Q: What does DFT (LDA) give for tetragonal RbK4CuO2S [P4/mmm]?
A: The formation enthalpy is -1.2 eV atom⁻¹.

Q: What does DFT-HSE06 give for orthorhombic GeO2 [Pna21]?
A: The computed min. direct gap is 5.778 eV.
Measurements on GeO2 (rutile, P42/mnm) find a band gap of 4.68 eV.

Q: What does BLYP+D3(BJ) give for monoclinic CdIn2S2Se2 [C2]?
A: The V/N is 27 Å³ per atom.

Task: estimate the PBEsol+DMFT result for Ni2Te [Cmcm] (+1.5% biaxial strain in the (010) plane, other dimensions held).
Answer: largest long-lived d-shell local moment in the paramagnetic state 0.176 μ_B, max. d-shell μ_inst 1.014 μ_B and quasiparticle mass enhancement factor m*/m_b 1.606

Task: estimate the DFT-PBEsol result for monoclinic MgBe2ZnSe2S2 [P2].
Answer: harmonic mean of the directional hole effective masses 0.462 m₀, shear modulus (VRH average) 33.87 GPa, Young's modulus (Voigt–Reuss–Hill average) 87.84 GPa, maximum zone-centre vibrational frequency of the computational cell 535.7 cm-1, formation energy referenced to the P-42m phases of MgBe2ZnSe4 and MgBe2ZnS4 9.592 meV per atom and Poisson's ratio ν_H in the Hill approximation 0.297

Q: What does DFT-PBEsol give for tetragonal AgCd2GaSe4 [I-42m]?
A: The V/N is 26 Å³ per atom.

Q: What does DFT-r2SCAN give for Pt2Cu2Al [I4/mmm]?
A: The average DOS within approximately ±0.2 eV of the Fermi level is 0.204 states/eV per atom, the shear modulus (VRH average) is 66.35 GPa, the Young's modulus (Voigt–Reuss–Hill average) is 178.9 GPa, the single-crystal elastic constant C11 is 312.6 GPa, the single-crystal elastic constant C12 is 123.8 GPa and the single-crystal elastic constant C13 is 180.6 GPa.

Q: What does HISS give for monoclinic Mg2Cd2Se3Te [Pm]?
A: The computed energy band gap is 2.3 eV.

Q: What does mBEEF give for orthorhombic TiSi3C4 [Amm2]?
A: The formation enthalpy is -0.2 eV atom⁻¹.

Task: estimate the DD-PBE0 result for hexagonal SiS2 [P6322].
Answer: computed energy band gap 3.0 eV

Task: estimate the DFT-PBEsol result for monoclinic Mg2Rh2Ge [C2/m].
Answer: average DOS within approximately ±0.4 eV of the Fermi level 0.426 states/eV per atom

Task: estimate the HISS result for trigonal Pd2In3 [P-3m1].
Answer: average DOS within approximately ±0.2 eV of the Fermi level 0.219 states/eV per atom